Computed values

crystal	symmetry	method	average volume per atom [Å³ per atom]
Ca2Rh3ZnAs4	P-4m2	DFT (r2SCAN)	18.3